First-principles data

1. Cs2LaCeS4 (P-3m1, #164): r2SCAN+rVV10 m* of holes parallel to the (001) plane 27 m_e
2. Zr6Zn5In (Immm): r2SCAN C_abs/V of a small sphere in water (400–700 nm) 13 μm²/μm³, C_abs/V of a small sphere in water (700–1350 nm) 4.1 μm²/μm³
3. ZrTa2N4 (Cmcm, #63): r2SCAN DOS(EF) 0.43 per eV per atom
4. Cs2SnGeBr6 (Fm-3m): r2SCAN+rVV10 mean Bader charge on cesium atoms 0.88 e, mean Bader charge on tin atoms 1.19 e, mean Bader charge on germanium atoms 0.99 e, mean Bader charge on bromine atoms -0.65 e
5. La2RhPd (C2/m, #12): r2SCAN average atomic basin volume of lanthanum from Bader analysis 22.8 Å3, average atomic basin volume of rhodium from Bader analysis 26.0 Å3, average atomic basin volume of palladium from Bader analysis 27.1 Å3
6. Ta2O5 (Pmma): r2SCAN electron effective mass along the b axis 0.27 m_e, effective mass of electrons along the crystallographic a axis 1.3 m_e, electron effective mass along c 1.9 m_e
7. AgH4F5 (I4_1/a, #88): r2SCAN energy above the ground-state hull 1 meV atom⁻¹, cohesive energy of the solid 3.23 eV per atom, theoretical density 3.15 g/cm³
8. Ca3CuAu (C2/m): r2SCAN bare Drude plasma energy 3.21 eV, lowest of the three principal unscreened plasma energies 2.87 eV, energy of the lowest-lying plasmon 10.06 eV, localized surface plasmon resonance quality factor −ε1/ε2 at 633 nm 1.4, solar absorptance at zero transmittance 30 %, daylight transmittance of a 10 nm film 52 %
9. Ca3Ag2F8 (P2/m): r2SCAN average atomic basin volume of silver from Bader analysis 21.9 Å3, average atomic basin volume of calcium from Bader analysis 11.9 Å3, average atomic basin volume of fluorine from Bader analysis 15.7 Å3
10. Cs5PmO4 (Pmmn, #59): r2SCAN+rVV10 splitting of the top two valence bands 0.07 eV
11. KAuH2Cl8 (P-1, #2): r2SCAN+rVV10 shifted to the HSE06 gap refractive index n (λ → ∞) 1.85, ε∞ 3.41, 589 nm refractive index 1.92, long-wavelength refractive-index anisotropy 0.274, birefringence (λ = 589 nm) 0.326, νd 15
12. MnCu8Zn2 (P-1, #2): r2SCAN volume 12 Å³ per atom
13. Zr4Ge2CN (P-3m1, #164): r2SCAN real dielectric function ε1(633 nm) 1.8, imaginary part of the dielectric constant at a wavelength of 633 nm 17
14. CsLiEu2O4 (Cmcm, #63): r2SCAN volume magnetization μ0M 1.09 T, spin polarisation at the Fermi level 100 %
15. Ca3InN (Pm-3m, #221): r2SCAN formation enthalpy -0.8 eV per atom
16. Y2Pd14B5 (I4_1/amd, #141): r2SCAN formation enthalpy -0.5 eV per atom
17. Sc3Cu8Zn (R3m, #160): r2SCAN elastic stiffness C11 192 GPa, elastic stiffness C12 91.2 GPa, elastic stiffness C13 82.3 GPa, elastic stiffness C33 194 GPa, elastic stiffness C44 45.2 GPa, elastic stiffness C14 -7.4 GPa
18. Hf3NbSn2C2 (P3m1, #156): r2SCAN real dielectric function ε1(633 nm) 2.6, imaginary part of the dielectric constant at a wavelength of 633 nm 16
19. Tl3U3TcS8 (R-3m, #166): HSE06 calculated band gap 0.0 eV
20. BaNi2As4 (I4/mmm, #139): r2SCAN bare Drude plasma energy 3.18 eV, lowest of the three principal unscreened plasma energies 2.85 eV, energy of the lowest-lying plasmon 13.62 eV, localized surface plasmon resonance quality factor −ε1/ε2 at 633 nm 0.20, solar absorptance at zero transmittance 49 %, daylight transmittance of a 10 nm film 34 %
21. CaPdAu5 (I-4m2, #119): r2SCAN interband part of Im ε(ω) at a photon energy of 3 eV 9.0, interband part of Im ε(ω) at a photon energy of 5 eV 5.2
22. Ra3Al2Ge2 (Immm, #71): r2SCAN N(EF) with SOC 0.38 per eV per atom
23. Sr4CoMn2O9 (P1, #1): r2SCAN+U pressure derivative of the band gap 8.1 meV/GPa, calculated hydrostatic deformation potential of the gap (dE_g/dlnV) -0.95 eV, calculated derivative of the smallest direct gap with respect to ln V -1.24 eV, logarithmic derivative of the magnetic moment with respect to volume 0.23, bulk modulus of elasticity 118 GPa
24. Ba2P3 (P2_1/c, #14): r2SCAN+rVV10 splitting of the top two valence bands 0.05 eV